With DFT (PBEsol), we obtain for Sc4Au6CuPd (space group I4mm) an elastic constant C33 of 243.9 GPa, an elastic constant C44 of 59.04 GPa, a Poisson's ratio (Hill average) of 0.328, a longitudinal speed of sound in a polycrystal of 4.114 km/s, a transverse speed of sound in a polycrystal of 2.083 km/s and an elastic Debye temperature of 269.0 K.
With DFT (PBEsol), we obtain for La4YLiS8 (space group I-4) an elastic constant C33 of 129.8 GPa, an elastic constant C44 of 30.88 GPa, a highest zone-centre vibration of the computed cell of 295.3 cm⁻¹, a Poisson's ratio (Hill average) of 0.287, a longitudinal speed of sound in a polycrystal of 4.953 km/s and a transverse speed of sound in a polycrystal of 2.707 km/s.
With DFT (PBEsol), we obtain for NbGaF6 (space group R-3) an elastic constant C33 of 5.16 GPa, an elastic constant C44 of 0.69 GPa, a Poisson's ratio (Hill average) of 0.274, a longitudinal speed of sound in a polycrystal of 1.143 km/s, a transverse speed of sound in a polycrystal of 0.638 km/s and an elastic Debye temperature of 75.12 K.
With HSE06 hybrid DFT, we obtain for V2GeN (space group P6_3/mmc) an elastic constant C33 of 303.0 GPa, an elastic constant C44 of 128.6 GPa, a Poisson's ratio (Hill average) of 0.317, a longitudinal speed of sound in a polycrystal of 6.664 km/s, a transverse speed of sound in a polycrystal of 3.447 km/s and an elastic Debye temperature of 510.5 K.
Calculations on K2CoO2F (space group P-3m1) with DFT (PBEsol) yield an elastic constant C33 of 203.7 GPa, an elastic constant C44 of 56.75 GPa, a Poisson's ratio (Hill average) of 0.258, a longitudinal speed of sound in a polycrystal of 6.554 km/s, a transverse speed of sound in a polycrystal of 3.744 km/s and an elastic Debye temperature of 535.2 K.
With DFT (PBEsol), we obtain for ZnReO3 (space group R-3) an elastic constant C33 of 353.0 GPa, an elastic constant C44 of 42.42 GPa, a Poisson's ratio (Hill average) of 0.362, a longitudinal speed of sound in a polycrystal of 5.516 km/s, a transverse speed of sound in a polycrystal of 2.565 km/s and an elastic Debye temperature of 395.7 K.
Calculations on Sc2RhZn (space group P4/mmm) with DFT (PBEsol) yield an elastic constant C33 of 133.8 GPa, an elastic constant C44 of 59.64 GPa, a Poisson's ratio (Hill average) of 0.314, a longitudinal speed of sound in a polycrystal of 5.202 km/s, a transverse speed of sound in a polycrystal of 2.708 km/s and an elastic Debye temperature of 350.2 K.
With r2SCAN meta-GGA, we obtain for Sr3LaFe4C4 (space group I4mm) an elastic constant C33 of 89.14 GPa, an elastic constant C44 of 6.21 GPa and a Poisson's ratio (Hill average) of 0.300.
Calculations on MgMoRh2 (space group P4/mmm) with DFT (PBEsol) yield an elastic constant C33 of 221.1 GPa, an elastic constant C44 of 121.8 GPa, a Poisson's ratio (Hill average) of 0.267, a longitudinal speed of sound in a polycrystal of 5.782 km/s, a transverse speed of sound in a polycrystal of 3.259 km/s and an elastic Debye temperature of 442.3 K.
With DFT (PBEsol), we obtain for MoZnInF6 (space group P312) an elastic constant C33 of 35.24 GPa, an elastic constant C44 of 10.46 GPa, a largest spin moment on one atom of 1.916 μB, a Poisson's ratio (Hill average) of 0.360, a longitudinal speed of sound in a polycrystal of 3.467 km/s and a transverse speed of sound in a polycrystal of 1.621 km/s.
Calculations on Mg6AuZn (space group I4/mmm) with DFT (PBEsol) yield an elastic constant C33 of 47.83 GPa, an elastic constant C44 of 33.44 GPa, a Poisson's ratio (Hill average) of 0.348, a longitudinal speed of sound in a polycrystal of 4.029 km/s, a transverse speed of sound in a polycrystal of 1.944 km/s and an elastic Debye temperature of 240.1 K.
With DFT (PBEsol), we obtain for SrAuCuSi2 (space group I-4m2) an elastic constant C33 of 177.3 GPa, an elastic constant C44 of 62.64 GPa, a Poisson's ratio (Hill average) of 0.268, a longitudinal speed of sound in a polycrystal of 4.782 km/s, a transverse speed of sound in a polycrystal of 2.693 km/s and an elastic Debye temperature of 339.6 K.
Calculations on YHfSb (space group P4/nmm) with DFT (PBEsol) yield an elastic constant C33 of 172.8 GPa, an elastic constant C44 of 46.43 GPa, a Drude plasma energy (mean over directions) of 3.429 eV, a Drude plasma energy (in the basal plane) of 3.928 eV, a Drude plasma energy (along c) of 2.101 eV and a resistivity times mean free path, ρλ (mean over directions) of 15.81 10⁻¹⁶ Ω m².
With r2SCAN meta-GGA, we obtain for Ba2Sc2P2N (space group I4/mmm) (remark: doubtful: it relaxed to a cell whose proportions differ from the given one's by over 8%) an elastic constant C33 of 14.52 GPa, an elastic constant C44 of 3.39 GPa, a Poisson's ratio (Hill average) of 0.226, a longitudinal speed of sound in a polycrystal of 3.788 km/s, a transverse speed of sound in a polycrystal of 2.254 km/s and an elastic Debye temperature of 242.6 K.
With DFT (PBEsol), we obtain for CaRh2GeP (space group I4mm) an elastic constant C33 of 183.6 GPa, an elastic constant C44 of 66.87 GPa, a Drude plasma energy (mean over directions) of 3.829 eV, a Drude plasma energy (in the basal plane) of 3.564 eV, a Drude plasma energy (along c) of 4.311 eV and a resistivity times mean free path, ρλ (mean over directions) of 15.76 10⁻¹⁶ Ω m².
With DFT (PBEsol), we obtain for CaPdBi2O6 (space group R3) an elastic constant C33 of 113.7 GPa, an elastic constant C44 of 51.94 GPa, a Poisson's ratio (Hill average) of 0.342, a longitudinal speed of sound in a polycrystal of 4.381 km/s, a transverse speed of sound in a polycrystal of 2.147 km/s and an elastic Debye temperature of 299.1 K.
With DFT (PBEsol), we obtain for BaLa2Cd (space group P4mm) an elastic constant C33 of 34.78 GPa, an elastic constant C44 of 21.02 GPa, a Drude plasma energy (mean over directions) of 3.742 eV, a Drude plasma energy (in the basal plane) of 3.968 eV, a Drude plasma energy (along c) of 3.245 eV and a resistivity times mean free path, ρλ (mean over directions) of 14.15 10⁻¹⁶ Ω m².
With DFT (PBEsol), we obtain for SrMgAu2Ga2 (space group P-3m1) an elastic constant C33 of 91.50 GPa, an elastic constant C44 of 23.92 GPa, a Drude plasma energy (mean over directions) of 5.444 eV, a Drude plasma energy (in the basal plane) of 6.439 eV, a Drude plasma energy (along c) of 2.442 eV and a resistivity times mean free path, ρλ (mean over directions) of 14.77 10⁻¹⁶ Ω m².
With DFT (PBEsol), we obtain for AgAl3P2Se2 (space group P-4m2) an elastic constant C33 of 103.4 GPa, an elastic constant C44 of 30.00 GPa, a Poisson's ratio (Hill average) of 0.333, a longitudinal speed of sound in a polycrystal of 5.356 km/s, a transverse speed of sound in a polycrystal of 2.678 km/s and an elastic Debye temperature of 318.1 K.
Calculations on LaIr3Pt2 (space group P6/mmm) with DFT (PBEsol) yield an elastic constant C33 of 460.9 GPa, an elastic constant C44 of 111.2 GPa, a Poisson's ratio (Hill average) of 0.307, a longitudinal speed of sound in a polycrystal of 4.642 km/s, a transverse speed of sound in a polycrystal of 2.449 km/s and an elastic Debye temperature of 312.7 K.
With DFT (PBEsol), we obtain for Nb8Au (space group I4/mmm) an elastic constant C33 of 273.1 GPa, an elastic constant C44 of 53.15 GPa, a Poisson's ratio (Hill average) of 0.371, a longitudinal speed of sound in a polycrystal of 5.129 km/s, a transverse speed of sound in a polycrystal of 2.319 km/s and an elastic Debye temperature of 300.1 K.
With DFT (PBEsol), we obtain for BaAg2GaGe (space group I-4m2) an elastic constant C33 of 79.95 GPa, an elastic constant C44 of 27.66 GPa, a Drude plasma energy (mean over directions) of 5.117 eV, a Drude plasma energy (in the basal plane) of 5.811 eV, a Drude plasma energy (along c) of 3.318 eV and a resistivity times mean free path, ρλ (mean over directions) of 13.21 10⁻¹⁶ Ω m².
Calculations on KBiNb2O6 (space group P4mm) with DFT (PBEsol) yield an elastic constant C33 of 369.5 GPa, an elastic constant C44 of 29.02 GPa, a Poisson's ratio (Hill average) of 0.337, a longitudinal speed of sound in a polycrystal of 5.866 km/s, a transverse speed of sound in a polycrystal of 2.909 km/s and an elastic Debye temperature of 410.9 K.
Calculations on NaBaTeF (space group P4/nmm) with N12 yield an elastic constant C33 of 41.47 GPa, an elastic constant C44 of 20.93 GPa, a Poisson's ratio (Hill average) of 0.279, a longitudinal speed of sound in a polycrystal of 3.437 km/s, a transverse speed of sound in a polycrystal of 1.903 km/s and an elastic Debye temperature of 210.2 K.